LaYRh2Ga2 (space group #164); DFT (r2SCAN); heat of formation: -0.86 eV atom⁻¹
CoRh2InB (space group #123); DFT (r2SCAN); ωp: 2.70 eV; root-mean-square Fermi velocity: 3.11 ×10⁵ m/s; product of resistivity and mean free path: 22.9 ×10⁻¹⁶ Ω m²; minimum plasma frequency: 2.16 eV; largest principal value of ωp: 3.54 eV; ρλ along the most favorable axis: 14.1 ×10⁻¹⁶ Ω m²
CH7N3O4S (space group #14); r2SCAN+rVV10; mean Bader charge on carbon atoms: 1.85 e; mean Bader charge on hydrogen atoms: 0.52 e; mean Bader charge on oxygen atoms: -1.40 e; mean Bader charge on nitrogen atoms: -1.31 e; mean Bader charge on sulfur atoms: 4.04 e
CrRh2Al8 (space group #71); DFT (r2SCAN); ρ × λ (worst axis): 154 ×10⁻¹⁶ Ω m²
AgAu3Ga (space group #11); DFT (r2SCAN); closest Au–Ga contact distance: 2.64 Å; closest Ag–Ga contact distance: 2.78 Å
CaBi(AsO4)2 (space group I-4); DFT (r2SCAN); calculated Eg (with SOC): 0.00 eV
Li3Ni3MnO8 (space group #2); hybrid DFT (HSE06); largest sphere-integrated Mn moment magnitude: 2.67 Bohr magnetons; largest sphere-integrated Ni moment magnitude: 1.69 Bohr magnetons
Ba9Y2Si6O24 (space group #148); hybrid DFT (HSE06); calculated Eg (direct): 6.41 eV; calculated Eg (with SOC): 6.27 eV
Ca2MgIn (space group #63); DFT (r2SCAN); elastic shear modulus: 22.9 GPa; elastic modulus (E): 55.7 GPa; Poisson's coefficient ν: 0.22; crystal density: 3.03 g cm⁻³; bulk modulus −V(∂P/∂V): 32.8 GPa; universal anisotropy index (5G_V/GR + KV/KR − 6): 0.65
Rb3Np2ZrSe6 (space group #12); r2SCAN+rVV10; 4p orbital population per Rb atom (occupied states): 6.0; mean energy of the filled rubidium 4p states measured from the Fermi level: -12.54 eV; 6d orbital population per Np atom (occupied states): 2.0; 5f orbital population per Np atom (occupied states): 4.2; mean energy of the filled neptunium 5f states measured from the Fermi level: -1.19 eV; 4d orbital population per Zr atom (occupied states): 2.7
Nb2MoTe6 (space group C2/m); r2SCAN+rVV10; electronic DOS at the Fermi energy: 0.30 per eV per atom
Li3SbS4 (lithium tetrathioantimonate) (space group #121); r2SCAN shifted to the HSE06 gap; long-wavelength limit of the optical refractive index n∞: 2.11; optical permittivity ε_opt: 4.47; index of refraction n for 589 nm light: 2.21; double refraction at long wavelengths: 0.033; birefringence at 589 nm: 0.045; Abbe's number: 14
Y4CuAg (space group #123); DFT (r2SCAN); mean Y Bader volume: 23.1 Å³; mean Cu Bader volume: 28.9 Å³; mean Ag Bader volume: 32.1 Å³
SrLaO2At (space group #11); r2SCAN shifted to the HSE06 gap + SOC; long-wavelength limit of the optical refractive index n∞: 2.03; optical permittivity ε_opt: 4.12; index of refraction n for 589 nm light: 2.10; double refraction at long wavelengths: 0.082; birefringence at 589 nm: 0.099; Abbe's number: 19
CsRbK2Sb2O5 (space group Cm); DFT (r2SCAN); E(VB) − E(VB−1): 0.38 eV
MgPd2Au6 (space group #136); DFT (r2SCAN); mean Mg Bader volume: 5.4 Å³; mean Pd Bader volume: 16.8 Å³; mean Au Bader volume: 18.6 Å³
Ca2Pt2Zn (space group C2/c); DFT (r2SCAN); mean Bader charge on calcium atoms: 1.38 e; mean Bader charge on platinum atoms: -1.41 e; mean Bader charge on zinc atoms: 0.05 e
CsPb2VI8 (space group #2); r2SCAN+U+rVV10; energy above hull (E_hull): 34 meV atom⁻¹; crystal density: 5.40 g cm⁻³; energy of formation including the spin-orbit interaction: -0.792 eV atom⁻¹
NdSmBr3 (space group #12); r2SCAN+rVV10 shifted to the HSE06 gap; long-wavelength limit of the optical refractive index n∞: 2.84; optical permittivity ε_opt: 8.07; index of refraction n for 589 nm light: 2.86; double refraction at long wavelengths: 0.254; birefringence at 589 nm: 1.405; lowest photon energy with direct absorption coefficient α_dir ≥ 1 μm⁻¹: 1.13 eV
Y6Pt5Au (space group #65); DFT (r2SCAN); real part of the dielectric function at 633 nm: -2.4; Im(ε) at 633 nm: 9.6
PbS (lead sulphide) (space group #139); r2SCAN+rVV10 shifted to the HSE06 gap; refractive index at 589 nm (E ⊥ c): 4.28; c-axis refractive index at 589 nm: 3.45 [measured: PbS (Fm-3m): refractive index = 3.9 (at 589 nm), refractive index = 4.2 (at 1900 nm, 298 K)]
InSb2Te (space group P4/mmm); r2SCAN+rVV10; elastic shear modulus: 25.4 GPa; elastic modulus (E): 66.3 GPa; Poisson's coefficient ν: 0.31; crystal density: 6.91 g cm⁻³; bulk modulus −V(∂P/∂V): 56.8 GPa; universal anisotropy index (5G_V/GR + KV/KR − 6): 2.1
CoNi2Cu2 (space group #164); DFT (r2SCAN); net spin moment: 0.64 Bohr magnetons per atom
Ca4BiNSe (space group #63); r2SCAN+rVV10; rate of change of the band gap with pressure: -44.4 meV/GPa; calculated dE_g/d ln V: 2.31 eV; calculated derivative of the smallest direct gap with respect to ln V: 1.92 eV; bulk modulus −V(∂P/∂V): 52.2 GPa
Ba3Mg2 (space group #164); DFT (r2SCAN); mean Ba Bader volume: 43.8 Å³; mean Mg Bader volume: 58.1 Å³
Ni2ZnP2 (space group #12); DFT (r2SCAN); real part of the dielectric function at 633 nm: 5.6; Im(ε) at 633 nm: 20
Ni3RhIr2 (space group #70); DFT (r2SCAN); ρ × λ (worst axis): 15.3 ×10⁻¹⁶ Ω m²; spin polarization of the current: -16 %
Ba5In2Sn (space group #140); DFT (r2SCAN); partial DOS of Ba 5d states at EF per eV and Ba atom: 0.40; partial DOS of In 5s states at EF per eV and In atom: 0.020; partial DOS of In 5p states at EF per eV and In atom: 0.56; partial DOS of Sn 5s states at EF per eV and Sn atom: 0.007; partial DOS of Sn 5p states at EF per eV and Sn atom: 0.19
Ag3Cl2F (space group #139); DFT (r2SCAN); in-plane (ab) electron effective mass: 0.35 m0; me*[001]: 0.33 m0
LiZn2InS4 (space group I-42m); DFT (r2SCAN); electric field gradient Vzz at Li: -0.023 ×10²¹ V/m²; electric field gradient asymmetry η at the lithium nucleus: 0.00; absolute value of eQV_zz/h at the lithium nucleus: 0.023 MHz; maximum lithium nuclear quadrupole resonance (NQR) frequency: 0.011 MHz; electric field gradient Vzz at Zn: 0.80 ×10²¹ V/m²; electric field gradient asymmetry η at the zinc nucleus: 0.00
La3Mg3Ga8 (space group Immm); DFT (r2SCAN); elastic shear modulus: 41.1 GPa; elastic modulus (E): 102 GPa; Poisson's coefficient ν: 0.24; crystal density: 5.80 g cm⁻³; bulk modulus −V(∂P/∂V): 64.9 GPa; universal anisotropy index (5G_V/GR + KV/KR − 6): 0.60
Li2Al2SeS3 (space group C2); DFT (r2SCAN); heat of formation: -1.42 eV atom⁻¹